Computed values

SrLa2As3 in P-3m1, #164 by r²SCAN+rVV10 => minimum lanthanum–arsenic bond distance d_min 3.03 Å, minimum strontium–arsenic bond distance d_min 3.19 Å
CaAgSi in Imm2, #44 by r2SCAN meta-GGA => nearest-neighbour Si–Si distance 2.54 Å, minimum silver–silicon bond distance d_min 2.63 Å, minimum calcium–silicon bond distance d_min 3.04 Å, minimum calcium–silver bond distance d_min 3.06 Å
La2AgAlTe5 in Cmc21 by r²SCAN+rVV10 => minimum aluminum–tellurium bond distance d_min 2.60 Å, minimum silver–tellurium bond distance d_min 2.80 Å, minimum lanthanum–tellurium bond distance d_min 3.18 Å
SrSb2 in Cmm2, #35 by r²SCAN+rVV10 => nearest-neighbour Sb–Sb distance 2.92 Å, minimum strontium–antimony bond distance d_min 3.38 Å
BSeF in Pm, #6 by r²SCAN+rVV10 => minimum boron–fluorine bond distance d_min 1.35 Å, minimum boron–selenium bond distance d_min 2.09 Å
Ba2MgIn3 in Fmmm, #69 by r2SCAN meta-GGA => nearest-neighbour In–In distance 2.96 Å, minimum magnesium–indium bond distance d_min 2.98 Å, minimum barium–magnesium bond distance d_min 3.71 Å
PdCuAuGa in Pmmm, #47 by r2SCAN meta-GGA => minimum copper–gold bond distance d_min 2.67 Å, minimum palladium–gallium bond distance d_min 2.67 Å
Dy3Cu3Sb4 in I-43d by r2SCAN meta-GGA => minimum copper–antimony bond distance d_min 2.65 Å, minimum dysprosium–copper bond distance d_min 2.92 Å